wurtzite GaN, Li_{Ga}–In_{Ga} center, charge -1, spin 1/2, about Cs symmetry, nucleus: Ga with 4 N at 1.93 to 1.97 Å, 1.94 Å from the atom with the most spin by DD-PBE0 on HSE06 geometries (remark: the isotropic part lacks core polarization) → isotropic ⁶⁹Ga hyperfine coupling a -86.3 MHz, axial ⁶⁹Ga hyperfine coupling b (A∥ = a + 2b) -0.35 MHz